* low-density a-InGaZnO4 model with ρ = 5.53 g·cm⁻³, Ga atom (bonded to 5 O at 1.83 to 2.11 Å), defect-free, quenched sample 2: r²SCAN with semicore states (remark: such values missed their lab check; a learned potential made the glass) ⁷¹Ga quadrupolar coupling constant C_Q 22.7 MHz